DFT results

pre-reaction complex of the gas-phase ligand exchange Ga(C2H5)(CH3)2 + Zn(C2H5)2 → Ga(C2H5)2(CH3) + Zn(C2H5)(CH3), singlet spin state
functional: ωB97M-V//ωB97X-D3(BJ)
remark: not checked against measurements
298 K enthalpy referenced to the isolated reactants: -29.9 kJ/mol

intermediate in the gas-phase exchange of ligands between MoH(O)2Cl and AlH3 to give MoH2(O)2 and AlH2Cl, singlet state, reacting bonds present: old Mo–Cl and new Mo–H only
functional: r2SCAN-D4//ωB97X-D3(BJ)
remark: not checked against measurements
298 K enthalpy referenced to the isolated reactants: -161.0 kJ/mol

the reactant complex of the gas-phase protolysis Nb((CH3)3CN)(N(CH3)2)3 + CH3OH → Nb((CH3)3CN)(N(CH3)2)2(CH3O) + HN(CH3)2, singlet
functional: PBE0-D3(BJ)//ωB97X-D3(BJ)
remark: not checked against measurements
298 K enthalpy referenced to the isolated reactants: -30.4 kJ/mol

product complex in the Ta(CH2)(CH3)2Cl2 + NH3 abstraction channel of the gas-phase Ta(CH3)3Cl2 + NH2 reaction, spin multiplicity 2
functional: r2SCAN-D4//ωB97X-D3(BJ)
remark: not checked against measurements
298 K enthalpy referenced to the isolated reactants: -79.9 kJ/mol

product complex of the gas-phase ligand exchange Pt(CH3)2(cod) + Al(N(CH3)2)3 → Pt(N(CH3)2)(CH3)(cod) + Al(N(CH3)2)2(CH3), singlet; cod: 1,5-cyclooctadiene
functional: ωB97M-V//ωB97X-D3(BJ)
remark: not checked against measurements
298 K enthalpy referenced to the isolated reactants: -51.5 kJ/mol

the reactant complex of the gas-phase ligand exchange Sb(N(CH3)2)3 + Al(CH3)3 → Sb(N(CH3)2)2(CH3) + Al(N(CH3)2)(CH3)2, singlet
functional: r2SCAN-D4//ωB97X-D3(BJ)
remark: not checked against measurements
298 K enthalpy referenced to the isolated reactants: -104.8 kJ/mol

the reactant complex of the gas-phase oxidative addition Cu(acac) + SiH2Cl2 → CuH(SiHCl2)(acac), singlet; acac: acetylacetonate
functional: PBE0-D3(BJ)//ωB97X-D3(BJ)
remark: not checked against measurements
298 K enthalpy referenced to the isolated reactants: -71.1 kJ/mol

the product complex of the gas-phase ligand exchange Cu(dmap)2 + SiH(CH3)3 → CuH(dmap) + Si(CH3)3(OCH(CH2N(CH3)2)(CH3)), doublet; dmap: 1-dimethylamino-2-propoxide
functional: PBE0-D3(BJ)//ωB97X-D3(BJ)
remark: not checked against measurements
298 K enthalpy referenced to the isolated reactants: -46.4 kJ/mol

the reactant complex of the gas-phase abstraction Al(N(CH3)2)3 + Cl → Al(CH3NCH2)(N(CH3)2)2 + HCl, doublet
functional: ωB97M-V//ωB97X-D3(BJ)
remark: not checked against measurements
298 K enthalpy referenced to the isolated reactants: -257.8 kJ/mol

the reactant complex of the gas-phase ligand exchange ReCl5 + SiH(CH3)3 → ReHCl4 + SiCl(CH3)3, triplet
functional: PW6B95-D3(BJ)//ωB97X-D3(BJ) (ωB97X-V for some structures)
remark: not checked against measurements; strong spin-orbit coupling is left out
298 K enthalpy referenced to the isolated reactants: -45.3 kJ/mol

reactant complex of the gas-phase protolysis WH2Cp2 + HBr → WH2CpBr + CpH, singlet spin state
functional: r2SCAN-D4//ωB97X-D3(BJ)
remark: not checked against measurements
298 K enthalpy referenced to the isolated reactants: -39.3 kJ/mol

reactant adduct in the vapor-phase protolysis step GeCl(OH)3 + H2O → Ge(OH)4 + HCl, singlet spin state
functional: ωB97M-V//ωB97X-D3(BJ)
remark: not checked against measurements
298 K enthalpy referenced to the isolated reactants: -32.1 kJ/mol

reactant complex of the gas-phase abstraction Ru(Me-amd)2(CO)2 + OH → Ru(CH3NC(CH3)NCH2)(Me-amd)(CO)2 + H2O, doublet; Me-amd: N,N'-dimethylacetamidinate
functional: PBE0-D3(BJ)//ωB97X-D3(BJ)
remark: not checked against measurements
298 K enthalpy referenced to the isolated reactants: -36.1 kJ/mol

the product complex of the gas-phase ligand exchange Mo(CH3)F5 + Al(CH3)3 → Mo(CH3)2F4 + Al(CH3)2F, singlet
functional: PBE0-D3(BJ)//ωB97X-D3(BJ)
remark: not checked against measurements
298 K enthalpy referenced to the isolated reactants: -216.3 kJ/mol

the reactant complex of the gas-phase ligand exchange Co(acac)2 + BCl3 → Co(acac)Cl + BCl2OC(CH3)(CHC(CH3)(O)), quartet; acac: acetylacetonate
functional: ωB97M-V//ωB97X-D3(BJ)
remark: not checked against measurements
298 K enthalpy referenced to the isolated reactants: -28.4 kJ/mol

the product complex of the gas-phase ligand exchange WH2(O)F2 + BH3 → WH3(O)F + BH2F, singlet
functional: ωB97M-V//ωB97X-D3(BJ) (ωB97X-V for some structures)
remark: not checked against measurements
298 K enthalpy referenced to the isolated reactants: -117.2 kJ/mol